1. Li2Pb2PSb (space group R3m, No. 160): HSE06 calculated E_gap 0.00 eV
2. PbO2 (space group I41/amd), -3% biaxial strain in the (100) plane: WC (remark: doubtful: the gap is so narrow that the bands may be crossed or inverted) calculated E_gap 0.14 eV; vs observed: unstrained PbO2 (β, P42/mnm): optical gap 1.7 eV